substitutional N on an O site with added F near the amorphous Al$_2$O$_3$/amorphous InGaZnO$_4$ interface, distance from interface 1 into the amorphous InGaZnO$_4$: 6.5 Å by HSE06 hybrid DFT (remark: one site in one model; a metastable level; the glass itself may hold the carrier; includes a wider rearrangement of the stack; its depth differs with its charge; this method missed its lab check) → +1/0 trap level above the valence band edge of amorphous InGaZnO$_4$ 2.57 eV
substitutional C on an O site with added H near the amorphous SiO$_2$/amorphous InGaZnO$_4$ interface, distance from interface 2 into the amorphous InGaZnO$_4$: 2.2 Å by HSE06 hybrid DFT (remark: one site in one model; one charge is only metastable; the glass itself may hold the carrier; the passivant doesn't stay bonded at the defect; includes a wider rearrangement of the stack; an unsure charge correction; this method missed its lab check) → +7/+5 trap level above the valence band edge of amorphous InGaZnO$_4$ 3.33 eV, +7/-1 trap level above the valence band edge of amorphous InGaZnO$_4$ 2.91 eV
C_O defect near the interface between amorphous HfO$_2$ and the amorphous InGaZnO$_4$ beneath it, distance from interface 2 into the amorphous InGaZnO$_4$: 3.7 Å by HSE06 hybrid DFT (remark: one site in one model; one charge is only metastable; includes a wider rearrangement of the stack; an unsure charge correction; this method missed its lab check) → +6/+5 trap level above the valence band edge of amorphous InGaZnO$_4$ 4.24 eV